DFT results

Formula; Space group; System; Method; Remark; Result
β-Ga2O3; C2/m; Be on Ga's site, in its lowest form at each charge; HSE06; not checked against measurements; V_rel (q = 0) -6.3 Å^3
cubic BN; F-43m; Fe in an interstitial position (Fe_{i}), q = +2, n_def = 1 × 10²⁰ cm⁻³, no scattering by free carriers; r²SCAN + T-matrix and Boltzmann transport; "this method missed its lab check on dopants that give free carriers; the defect's scattering is probably a little low; rough, as a distortion around the defect is nearly unstable"; "phonon thermal conductivity at 300 K with mean free paths limited to 20 nm by boundary scattering 47.4 W/mK; phonon thermal conductivity at 300 K with mean free paths limited to 100 nm by boundary scattering 92.3 W/mK; phonon thermal conductivity at 300 K with mean free paths limited to 1000 nm by boundary scattering 128 W/mK"